| Compound | System | Functional | Remark | Result |
|---|---|---|---|---|
| slab model of the tetragonal HfO2 (101) surface (P42/nmc, free-standing, 5 cation layers) | indexed on a 3.6 × 3.6 × 5.2 Å cell, with 4 × (O replaced by NH) on each face per 45 Å² cell | r2SCAN+rVV10 | not checked against measurements; the bare film is only metastable; it may have no barrier to the lower form; only metastable | energy per O-to-NH exchange on the clean film by reaction with NH3 and loss of H2O (products minus reactants) 1.108 eV |
| slab model of the tetragonal Hf0.5Zr0.5O2 (101) surface (P42/nmc, free-standing, 5 cation layers) | indexed on a 3.6 × 3.6 × 5.2 Å cell, Hf and Zr in alternate planes, with 4 HF taken up on each face per 45 Å² cell | one-shot HSE06 on r2SCAN+rVV10 orbitals and geometries | not checked against measurements; the bare film is only metastable; it may have no barrier to the lower form; only metastable | reaction energy per HF taken up by the bare film (negative if exothermic) -1.460 eV |
| free-standing (011) slab of polar orthorhombic (Pca21) ZrO2 with 8 cation layers | polar axis c, with 3 × (O added as a peroxide) on each face per 38 Å² cell | one-shot HSE06 on r2SCAN+rVV10 orbitals and geometries | not checked against measurements; includes the effect of the field from its faces' net charge; the bare film is only metastable | oxygen adsorption energy E_ads per adatom in the peroxo configuration, with respect to the clean film and O2 (exothermic if negative) 0.574 eV |